First-principles data

We ran DD-r2SCAN on As on N's site next to Li on Ga's site in wurtzite GaN in P63mc (in its lowest form at each charge) (remark: its two charges lie on unlike sites or axes; not checked against measurements) and found that its trap level Et − Ev (-1/0) is 1.49 eV, its d(ET − EV)/dp, 0/-1 level is 26 meV/GPa and its pressure coefficient of EC − ε(0/-1) is 11 meV/GPa.